Computed values

Compound	Case	Functional	Remark	Solution energy (rutile GeO<sub>2</sub> consumed, monoclinic HfO<sub>2</sub> formed) [eV per Ge]	Change in E<sub>vac</sub>(dopant side) − E<sub>vac</sub>(far side) due to doping [eV]
a free-standing (010) film of 6 cation layers cut from polar orthorhombic (Pca21) Hf0.5Zr0.5O2	polar axis c, Hf and Zr in alternate planes, 2×1 cell, bare, doped with 1 Ge for Hf per 53 Å² cell, dopants in the outermost cation layer	PBEsol on r2SCAN+rVV10 geometries	not checked against measurements	-0.324	-0.23